First-principles data

formula & symmetry & case & theory & remark & result \\
\hline
Ti6C2N & P42/mnm & (101) surface, 8.7 Å film & HSE12s & - & density of states within about 0.2 eV of the Fermi level 0.423 states/eV per atom \\
SrMgZn & P31m & neutral Mg vacancy, 27-atom cell, from the pure elements & PET-MAD-S 1.6 (machine-learned potential) & - & formation energy 0.90 eV \\
NiCuC4N4 & - & sheet & PBEsol & - & lattice constant a 6.914 Å; height between the outermost atoms 0.000 Å \\
RhTa & P4/mmm & (101)-oriented surface, 13.7-Å-thick slab & LDA & doubtful: it includes the strain energy of another functional's geometry & surface energy 2.81 J/m² \\